DFT results

formula & system & theory & remark & principal ⁶⁷Zn hyperfine value (smallest in size) [MHz] & principal ⁶⁷Zn hyperfine value (middle in size) [MHz] & principal ⁶⁷Zn hyperfine value (largest in size) [MHz] \\
\hline
wurtzite ZnO & Os replacing Zn, charge +1, spin 3/2, about Cs symmetry, nucleus: Zn with 4 O at 1.92 to 2.07 Å, 2.96 Å from the atom with the most spin, mean of 2 alike & DFT-HSE06 & the ground state is unsure; the isotropic part lacks core polarization & 4.05 & 4.22 & 4.64 \\